{"formula": "MgAl₂Se₄", "sg": "R3̄m, rhombohedral", "xc": "rev-vdW-DF2", "remark": "without LO-TO splitting", "top zone-centre optical mode [cm⁻¹]": 461}
{"formula": "LaNi₃Cu₂", "sg": "P6/mmm, hexagonal", "case": "+1.2% biaxial strain in the (0001) plane", "xc": "PBEsol", "remark": "without LO-TO splitting", "top zone-centre optical mode [cm⁻¹]": 301}
{"formula": "K₂BaPtO₄", "sg": "I4̄m2, tetragonal", "xc": "r2SCAN", "remark": "without LO-TO splitting", "top zone-centre optical mode [cm⁻¹]": 701}
{"formula": "LaMoN₃", "sg": "Pmc2₁, orthorhombic", "case": "+1.6% uniaxial strain along [010]", "xc": "PBEsol", "remark": "without LO-TO splitting", "top zone-centre optical mode [cm⁻¹]": 903}
{"formula": "Ga4PAs3", "sg": "P-4m2", "xc": "PET-OMAD-S (machine-learned potential)", "remark": "without LO-TO splitting", "top zone-centre optical mode [cm⁻¹]": 342}
{"formula": "SnSi3CGe3", "sg": "Pmm2", "xc": "LDA", "remark": "without LO-TO splitting", "top zone-centre optical mode [cm⁻¹]": 728}
{"formula": "GaBF₄", "sg": "I4̄2m, tetragonal", "xc": "PBEsol", "remark": "without LO-TO splitting", "top zone-centre optical mode [cm⁻¹]": 1007}
{"formula": "Sc₂In₂AlN₅", "sg": "R3m, rhombohedral", "xc": "r2SCAN", "remark": "without LO-TO splitting", "top zone-centre optical mode [cm⁻¹]": 679}
{"formula": "MgZnTl2F6", "sg": "Fm-3m", "xc": "r2SCAN", "remark": "without LO-TO splitting", "top zone-centre optical mode [cm⁻¹]": 463}
{"formula": "Ba2TiFeO6", "sg": "Fm-3m", "xc": "PBEsol", "remark": "doubtful; without LO-TO splitting", "top zone-centre optical mode [cm⁻¹]": 692}
{"formula": "GaBP₂", "sg": "R3m, rhombohedral", "xc": "PBEsol", "remark": "without LO-TO splitting", "top zone-centre optical mode [cm⁻¹]": 723}
{"formula": "Ba₃S₂Te", "sg": "P3̄m1, trigonal", "xc": "PET-OMAD-S (machine-learned potential)", "remark": "without LO-TO splitting", "top zone-centre optical mode [cm⁻¹]": 215}